DFT results

According to DFT-r2SCAN, SrHgO2 (Pnma) has a formation energy of -1.7 eV per atom.

At the DFT-PBEsol level, Ag9In2Sn (P2/m) shows a formation energy of 0.0 eV per atom.

According to DFT-r2SCAN, AsGa<sub>4</sub>P<sub>2</sub>Sb (Pm, #6) has a formation energy of -0.4 eV per atom.

According to revPBE, CoMnNi<sub>2</sub> (Pmmm, #47) (remark: doubtful: it includes the strain energy of another functional's geometry) has a formation energy of 0.0 eV per atom.

At the SevenNet-l3i5 (machine-learned potential) level, GeNi<sub>2</sub>Si (P2<sub>1</sub>, #4) shows a formation energy of -0.3 eV per atom.

At the DFT-PBEsol level, Ba<sub>2</sub>O<sub>6</sub>SnZr (Fm-3m, #225) shows a formation energy of -2.9 eV per atom.

At the PET-MAD-S 1.6 (machine-learned potential) level, Al<sub>2</sub>CuLi (P-3m1, #164) shows a formation energy of 0.0 eV per atom.

At the AM05 level, SeTe<sub>2</sub>Zn<sub>3</sub> (C222, #21) (remark: doubtful: it includes the strain energy of another functional's geometry) shows a formation energy of -0.5 eV per atom.

At the DFT-PBE level, a two-dimensional crystal of O<sub>4</sub>PbSn<sub>3</sub> (remark: doubtful: it includes the strain energy of another functional's geometry) shows a formation energy of -1.2 eV per atom.

According to DFT (LDA), BiNiO<sub>3</sub> (R3c, #161) (remark: doubtful: it includes the strain energy of another functional's geometry) has a formation energy of -1.1 eV per atom.

According to DFT (LDA), Pt<sub>3</sub>S<sub>2</sub>Se<sub>4</sub> (C2/m, #12) (remark: doubtful: it includes the strain energy of another functional's geometry) has a formation energy of -0.4 eV per atom.

At the PBE+U level, Cr<sub>3</sub>Cu<sub>2</sub>NbO<sub>8</sub> (P6<sub>3</sub>mc, #186) shows a formation energy of -2.1 eV per atom.

According to RPBE, Mg2HfSiO6 (R3) (remark: doubtful: it includes the strain energy of another functional's geometry) has a formation energy of -2.6 eV per atom.

At the DFT-PBEsol level, Sn2Si2CGe3 (Cmm2) (remark: doubtful: it includes the strain energy of another functional's geometry) shows a formation energy of 0.3 eV per atom.

At the DFT-PBE level, GaInO<sub>6</sub>Sc<sub>2</sub> (R3, #146) shows a formation energy of -2.6 eV per atom.

At the DFT (LDA) level, AgAuSn<sub>2</sub> (Imm2, #44) shows a formation energy of -0.1 eV per atom.